Calculated properties

Ag2CrNiO4 (C2/c); PBE+U; formation energy: -1.26 eV/atom
zinc-blende GaN (F-43m); B3LYP; theoretical band gap: 3.25 eV [observed: band gap = 3.3 eV (zincblende, 0 K, direct)]
NbW2MoSi8 (Cmmm), +3% biaxial strain in the (100) plane; SCAN (remark: doubtful: the average over energy may be far from the value at the Fermi level itself, and can even change the other way); density of states within about 0.4 eV of the Fermi level: 0.238 states/eV per atom
As2GaIn2N (Imm2); SCAN; density of states within about 0.2 eV of the Fermi level: 0.088 states/eV per atom
SnGeSiO6 (P2); DFT (PBE) (remark: doubtful); hole mass (harmonic mean over directions): 2.530 m_e
BaSrTi2O6 (I4mm), +2% biaxial strain in the (100) plane; PET-OMat-S (machine-learned potential); energy relative to the unstrained cell: 7.074 meV/atom; mean in-plane stress, positive in tension: 4.213 GPa
trigonal barium disilicide (P-3m1); r2SCAN meta-GGA; density of states within about 0.2 eV of the Fermi level: 0.275 states/eV per atom; mean Fermi velocity: 5.723 10⁵ m/s
ScSbO4 (Cmmm), +3.6% shear strain between [001] and [010]; DFT (PBE); mean distance to the nearest neighbour: 2.015 Å; shortest distance from O to its first shell of neighbours: 1.976 Å; longest distance from O to its first shell of neighbours: 2.181 Å
Ti3Hf2C2N3 (Cm); SevenNet-0 (machine-learned potential); volume: 10.8 Å³/atom
MoSeTe (P3m1); MACE-MPA-0 (machine-learned potential) (remark: doubtful: it includes the strain energy of another functional's geometry); formation energy: -0.46 eV/atom
Ag9CuIn2Sn4 (Cm), +1% uniaxial strain along [100]; DFT (PBEsol); density of states within about 0.4 eV of the Fermi level: 0.291 states/eV per atom; energy relative to the unstrained cell: 0.314 meV/atom; uniaxial stress, positive in tension: 0.550 GPa
K3TaNb2O9 (Cmmm), -0.5% uniaxial strain along [010]; DFT (PBEsol); longest distance from Nb to its first shell of neighbours: 1.995 Å; mean transverse strain: 0.136 %